DFT results

At the DFT-PBEsol level, a neutral Si interstitial in tin silicide SnSi₉ (I-4, tetragonal) (30-site supercell, μ_Sn at the Sn-rich limit) shows a formation energy of 3.1 eV.
According to EAM (force field), the Fe-Pt-Ni compound FePt₂Ni₈ (C2/m, monoclinic) has a volume of 11 Å³/atom.
At the HISS level, the (010) face of La-Ni-Au compound LaNiAu₂ (Cmcm, orthorhombic) (14.6 Å slab) shows a theoretical band gap of 0.0 eV.
According to DFT-PBEsol, Ga substituting for Mn in a sheet of VMn3Te8 (1 in 9) (remark: doubtful) has a net spin moment of the cell of 24.69 μB.
At the PET-MAD-S 1.6 (machine-learned potential) level, Cd1 Hg2 Se1 Te2 (Cmc2₁, orthorhombic) shows a volume of 33 Å³/atom.
According to r2SCAN+D3(BJ), a neutral F interstitial in indium aluminum phosphide InAlP₂ (Cm, monoclinic) (36-atom cell, μ_i = μ_i(pure element)) (remark: doubtful: it includes the strain energy of another functional's geometry) has a formation energy of -2.2 eV.
According to HSE12s, the (100) face of tantalum tungsten nitride TaWN (P4/nmm, tetragonal) (6.1 Å slab) has a work function of 3.7 eV.
According to rMGGAC, the Y-Cu-Ga compound YCu₄Ga₆ (P-6m2, hexagonal) (remark: doubtful: the run may have ended in a false, metastable or unconverged electronic or spin state) has a density of states within about 0.4 eV of the Fermi level of 0.284 states/eV per atom.
At the vdW-DF-cx level, the (110) face of Ti-Nb-Pd-Zn compound TiNbPdZn (P4mm, tetragonal) (5.9 Å slab) shows a work function of 3.7 eV.
At the optB88-vdW level, a neutral Sb vacancy in ZrNbSb (Pnma) (24-atom cell, from the pure elements) (remark: doubtful: it includes the strain energy of another functional's geometry) shows a formation energy of 3.5 eV.
According to DFT-HSE06, a neutral Rh vacancy in BaRh2Zn2 (I4/mmm) (25-atom cell) has a density of states within about 0.4 eV of the Fermi level of 0.259 states/eV per atom.
According to DFT-HSE06, a neutral Ta vacancy in potassium barium tantalum oxide KBaTa₂O₆ (Fm-3m, cubic) (30-atom cell, μ_i = μ_i(pure element)) (remark: doubtful: it includes the strain energy of another functional's geometry) has a formation energy of 10.2 eV.
According to HSEsol, an atomically thin sheet of niobium molybdenum selenide Nb₂Mo₃Se₁₀ (Cm, monoclinic) (thickness 1 layer) (remark: doubtful: this k-mesh is coarse for a metal) has an ionization energy of 5.9 eV.
According to rev-vdW-DF2, a Sb atom occupying a Si lattice site in pyrochlore In₂Si₂O₇ (1/8 substitution) (remark: doubtful: it includes the strain energy of another functional's geometry) has a substitution energy of 5.4 eV.
At the DFT-HSE06 level, the (11-20) face of Hg1 S2 Se1 Zn2 (P3m1, trigonal) (6.0 Å slab) shows an ionization energy of 6.4 eV.
According to r2SCAN+D3(BJ), a Sb atom occupying a Se lattice site (site 4 of 5) in Mo3 S3 Se5 V1 (P3m1, trigonal) (1/15 substitution) (remark: doubtful: the cells may be in different spin or electronic states, so their differences needn't come from the stated change) has a spin polarisation near the Fermi level of -18.87 % and a net spin moment of the cell of 3.768 μB.